Within r²SCAN+U, tetragonal Co1 F6 In1 Li1 [P4_2nm] is found to have a field gradient Vzz (Li) of -0.045 ×10²¹ V/m², a field gradient's asymmetry (Li) of 0.02, a quadrupole coupling size (Li) of 0.043 MHz, a highest NQR line (Li) of 0.022 MHz, a field gradient Vzz (Co) of -9.88 ×10²¹ V/m² and a field gradient's asymmetry (Co) of 0.13.
Within r²SCAN+U, trigonal F9 Ir2 Ni1 [P321] is found to have a field gradient Vzz (Ni) of 2.17 ×10²¹ V/m², a field gradient's asymmetry (Ni) of 0.00, a quadrupole coupling size (Ni) of 8.50 MHz and a highest NQR line (Ni) of 4.25 MHz.
tetragonal praseodymium chromate(V) [I4_1/amd] was studied in r²SCAN+U, where its field gradient Vzz (Cr) equals 6.22 ×10²¹ V/m², its field gradient's asymmetry (Cr) equals 0.00, its quadrupole coupling size (Cr) equals 22.6 MHz, its highest NQR line (Cr) equals 11.3 MHz, its field gradient Vzz (O) equals -5.13 ×10²¹ V/m² and its field gradient's asymmetry (O) equals 0.71.
monoclinic Co2 Ni7 Pt2 [C2/m] was studied in r2SCAN, where its field gradient Vzz (Co) equals 2.26 ×10²¹ V/m², its field gradient's asymmetry (Co) equals 0.83, its quadrupole coupling size (Co) equals 22.9 MHz and its highest NQR line (Co) equals 4.55 MHz.